First-principles data

amorphous indium gallium oxide with an atomic In:Ga ratio of 2:1, O atom (neighbours Ga at 1.90 Å (which has 4 O), In at 2.06 Å (4 O), In at 2.16 Å (5 O); 2.0 Å from the defect) at an O vacancy holding one H (charge -1; as H on metal; the missing O was bonded to 3 In and 1 Ga; nearest metals In at 1.9 Å, Ga at 2.1 Å, In at 2.1 Å, In at 2.6 Å and In at 3.3 Å) / LAK ΔSCF on r2SCAN geometries (remark: not checked against measurements; a learned potential made the glass; the structure isn't a minimum in HSE06; it may ionize in a larger cell; metals trap two of the electrons, and in HSE06 such forms are almost never as stable as charge +1; without the cell's charged background, about 0.2 eV higher per unit of positive charge) / core-electron binding energy shift ΔCEBE of O 1s from the O mean in the defect-free film: 0.12 eV
amorphous In-Ga-Zn oxide (In:Ga:Zn = 3:2:1), O atom (neighbours Ga at 1.88 Å (which has 4 O), Ga at 2.02 Å (5 O), In at 2.28 Å (6 O), In at 2.49 Å (6 O)), defect-free, quenched sample 3 / LAK ΔSCF on r2SCAN geometries (remark: not checked against measurements; a learned potential made the glass) / core-electron binding energy shift ΔCEBE of O 1s from the O mean in the defect-free film: 0.07 eV
Hf0.5Zr0.5O2/SiO2 bilayer on (001) silicon, O atom (bonded to 2 Si at 1.63 to 1.65 Å with an angle of 166°; 4.7 Å from the defect's centre; 2.6 Å into the amorphous SiO2 from the Si/SiO2 interface at the channel's lower face) at an O vacancy (charge 0; 0.9 Å into the amorphous Hf0.5Zr0.5O2 from the SiO2/Hf0.5Zr0.5O2 interface nearest the channel's lower face) in a stack / PBEsol ΔSCF on HSE06 geometries (remark: atoms' shifts narrowly missed their lab check; one small model of the interface) / O 1s chemical shift relative to the same atom in the absence of the defect: -0.20 eV / ΔEB^initial(O 1s) vs. the same atom without the defect: -0.18 eV / final-state contribution to the O 1s core-level shift relative to the same atom without the defect: -0.02 eV
a-HfO2/a-In2O3 stack, O atom (bonded to 1 H at 0.98 Å and 2 In at 2.15 to 2.18 Å; bonded to the added H; 5.6 Å into the amorphous In2O3 from the interface) at Al on In's site with added H (charge +3; 4.1 Å into the amorphous In2O3 from the interface) in a stack / PBEsol ΔSCF on HSE06 geometries (remark: atoms' shifts narrowly missed their lab check; one small model of the interface; includes a wider rearrangement of the stack) / O 1s chemical shift relative to the same atom in the absence of the defect: 2.36 eV / ΔEB^initial(O 1s) vs. the same atom without the defect: 1.63 eV / final-state contribution to the O 1s core-level shift relative to the same atom without the defect: 0.73 eV
Al2O3 on Si(001), O atom (bonded to 1 Si at 1.80 Å and 2 Al at 1.84 to 1.95 Å; 1.8 Å from the defect's centre; 1.6 Å into the amorphous Al2O3 from the interface) at a Si dangling bond (backed by two Si and one O) (charge +1; 0.1 Å into the Si from the interface) in a stack / HSE06 ΔSCF (remark: atoms' shifts narrowly missed their lab check; one small model of the interface) / O 1s chemical shift relative to the same atom in the absence of the defect: 2.32 eV
hydroxylated hexagonal La2O3(0001), with 10.0 OH per nm², surface O atom (bonded to 3 La, and to Zr of the adsorbate; 0.9 Å below the adsorbate-free surface's top heavy atom) beside the adsorbed product of the step O-H* + ZrCl4 → O-ZrCl3* + HCl, coverage 0.83 per nm² / PBEsol ΔSCF on r2SCAN+rVV10 geometries (remark: its lab check passed, but had no case like this; one of several forms of this termination; the surface is metastable, as it has a lower form; the substrate's O line converged slowly; the product may have lower forms; a little less sure, as it converged slowly) / oxygen 1s core-electron binding energy shift (ΔCEBE) from the same level in the substrate: 0.99 eV
amorphous SiO2 with 4.1 OH groups/nm², O atom (in ClOP; bonded to P; accepting 2 H bonds from O) of the adsorbed product of the step O-H* + O-POCl2* → (O)2POCl* + HCl (earlier: POCl3 binds at O-H and loses Cl as HCl), θ = 0.69 nm⁻² / r2SCAN ΔSCF on r2SCAN+rVV10 geometries (remark: not checked against measurements; one small patch, and a learned potential made the glass; the surface is metastable, as it has a lower form; the product may have lower forms) / ΔBE(O 1s) vs. O bonded to P in POCl3(g): -0.21 eV / initial-state component of the O 1s binding energy shift with respect to O bound to P in gaseous POCl3: 0.24 eV / core-hole screening part of the O 1s CLS relative to O bonded to P in an isolated POCl3 molecule: -0.45 eV
amorphous indium zinc oxide with an atomic In:Zn ratio of 1:3, O atom (neighbours Zn at 1.95 Å (which has 4 O), Zn at 2.05 Å (5 O), In at 2.14 Å (4 O), In at 2.27 Å (6 O); 1.93 Å from the defect) at an O vacancy (charge +2; the missing O was bonded to 1 In and 3 Zn; nearest metals Zn at 2.3 Å, In at 2.3 Å, Zn at 2.6 Å, Zn at 2.7 Å and Zn at 2.7 Å) / r2SCAN ΔSCF (remark: not checked against measurements; a learned potential made the glass; without the cell's charged background, about 0.2 eV higher per unit of positive charge) / core-electron binding energy shift ΔCEBE of O 1s from the O mean in the defect-free film: 0.35 eV
amorphous InGaZnO_x (In/Ga/Zn molar ratio 1/3/6), O atom (of a hydroxyl; neighbours Ga at 1.88 Å (which has 4 O), Zn at 2.03 Å (4 O); H at 0.985 Å; 0.99 Å from the defect) at interstitial H (charge -1; as a hydroxyl; nearest metals Zn at 2.2 Å, Zn at 2.4 Å, Ga at 2.4 Å, Zn at 2.7 Å and Zn at 2.8 Å) / HSE06 ΔSCF on r2SCAN geometries (remark: a learned potential made the glass; metals trap two of the electrons, and in HSE06 such forms are almost never as stable as charge +1; includes a lasting rearrangement of the glass; without the cell's charged background, about 0.2 eV higher per unit of positive charge) / core-electron binding energy shift ΔCEBE of O 1s from the O mean in the defect-free film: 1.74 eV
monoclinic HfO2 (space group P21/c), Si on Hf's site next to Y on Hf's site, charge -1, atom: O with 1 Si at 1.64 Å, 1 Hf at 2.22 Å and 1 Y at 2.33 Å, 1.6 Å from the defect / HSE06 ΔSCF on r2SCAN geometries (remark: such values missed their lab check) / O 1s core-level shift relative to the same site in the perfect crystal: 0.42 eV / O 1s BE shift referenced to the mean over O sites in the pristine host: 0.16 eV
amorphous InGaZnO_x (In/Ga/Zn molar ratio 4/2/3), O atom (of those within 4 Å) whose 1s level changes most at an O vacancy holding one H (charge -1; with two electrons trapped on metals) / r2SCAN ΔSCF (remark: not checked against measurements; a learned potential made the glass; without the cell's charged background, about 0.2 eV higher per unit of positive charge; most sites may ionize in a larger cell; some sites include a lasting rearrangement of the glass; most sites are probably less stable than at charge +1) / mean O 1s core-level binding-energy shift over 23 sites (relative to the O mean in the defect-free film): -0.48 eV / O 1s chemical shift with respect to the average O 1s binding energy in the defect-free film, lowest of 23 sites: -1.69 eV / shift in O 1s core-electron binding energy (ΔCEBE) from the O average of the film without defects, maximum of 23 sites: 0.60 eV / site-averaged O 1s CLS in 2 In + 1 Ga + 1 Zn coordination (3 sites, site BE minus mean O BE in the defect-free film): -0.20 eV / average O 1s chemical shift for oxygen bonded to 3 In (5 sites, relative to the mean oxygen binding energy in the defect-free film): -0.94 eV / site-averaged O 1s CLS in 1 In + 1 Ga + 1 Zn coordination (3 sites, site BE minus mean O BE in the defect-free film): -0.48 eV
amorphous InGaZnO4 with 6.9 OH groups/nm², O atom (in a molecule with no bond to the surface; bonded to C; one of 6 alike) of intact adsorbed Mo(CO)6, θ = 0.86 nm⁻² / r2SCAN ΔSCF on r2SCAN+rVV10 geometries (remark: not checked against measurements; one small patch, and a learned potential made the glass; the surface is metastable, as it has a lower form) / shift in O 1s binding energy from O bonded to C in gaseous hexacarbonylmolybdenum: -1.09 eV / initial-state part of the O 1s shift (relative to O bonded to C in gaseous hexacarbonylmolybdenum): -0.32 eV / final-state (screening) part of the O 1s shift (relative to O bonded to C in gaseous hexacarbonylmolybdenum): -0.77 eV
a-Al2O3/a-In3GaZn2O8 stack, O atom (bonded to 1 H at 0.98 Å, 1 Zn at 1.97 Å, 1 Ga at 1.98 Å and 1 In at 2.45 Å; bonded to the added H; 1.6 Å into the amorphous In3GaZn2O8 from the interface) at an In vacancy with added 2 H (charge +1; 1.5 Å into the amorphous In3GaZn2O8 from the interface) in a stack / r2SCAN ΔSCF on HSE06 geometries (remark: atoms' shifts narrowly missed their lab check; one small model of the interface; includes a wider rearrangement of the stack) / O 1s chemical shift from the average binding energy in the bulk-like region of the amorphous In3GaZn2O8 in the absence of the defect: 1.86 eV
amorphous In-Ga-Zn oxide (In:Ga:Zn = 2:1:1), O atom (neighbours Ga at 1.87 Å (which has 4 O), Ga at 1.88 Å (4 O), Zn at 2.06 Å (4 O), In at 2.35 Å (6 O); 3.94 Å from the defect) at an O vacancy holding one H (charge +1; as H on metal; the missing O was bonded to 1 In and 2 Ga; nearest metals Ga at 1.7 Å, Ga at 2.2 Å, In at 2.3 Å, In at 3.0 Å and Zn at 3.4 Å) / LAK ΔSCF on r2SCAN geometries (remark: not checked against measurements; a learned potential made the glass; without the cell's charged background, about 0.2 eV higher per unit of positive charge) / core-electron binding energy shift ΔCEBE of O 1s from the O mean in the defect-free film: 0.54 eV
hydroxyl-covered anatase TiO2(001) with a terminal OH density of 4.7 × 10¹⁴ cm⁻², O atom (in C6H18N3O3Ti; bonded to 2 O) of the adsorbed product of the step O-Ti(NMe2)3* + O3 → O-Ti(NMe2)2(NMeCH2-OOOH)* (earlier: Ti(NMe2)4 binds at O-H and loses NMe2 as HNMe2), θ = 0.78 nm⁻² / PBEsol ΔSCF on r2SCAN+rVV10 geometries (remark: not checked against measurements; the real surface's full reconstruction is left out; the product may have lower forms; less sure, as electrons probably drifted into a level that the hole pulls down) / O 1s CLS vs. O bonded to 2 O in gas-phase O3: -7.07 eV
amorphous indium zinc oxide with an atomic In:Zn ratio of 2:1, O atom (of a hydroxyl; neighbours In at 2.21 Å (which has 6 O), In at 2.23 Å (5 O); H at 0.986 Å; 0.99 Å from the defect) at an O vacancy holding two H (charge +2; as one H on metal and a hydroxyl; the missing O was bonded to 4 In; nearest metals In at 1.9 Å, In at 2.0 Å, In at 2.4 Å, In at 2.6 Å and In at 3.3 Å) / r2SCAN ΔSCF (remark: a learned potential made the glass; includes a lasting rearrangement of the glass; without the cell's charged background, about 0.2 eV higher per unit of positive charge) / core-electron binding energy shift ΔCEBE of O 1s from the O mean in the defect-free film: 1.26 eV